First-principles data

Calculations on a bilayer of MoSiGeN4 (N-Ge-N-Mo-N-Si-N from the bottom) on MoSiGeN4 (N-Si-N-Mo-N-Ge-N from the bottom) with its upper layer shifted 7/12 of the cell's long diagonal from AbBcBbA AcCbCcA stacking (sites lettered from the bottom, anions in capitals, AbBcBbA BaAcAaB is at 1/3) with r²SCAN+rVV10 (remark: not checked against measurements) yield a relative stacking energy, referenced to AbBcBbA BaAcAaB of 39.59 meV per unit cell and a vertical separation between the closest atomic planes of neighboring layers of 2.955 angstrom.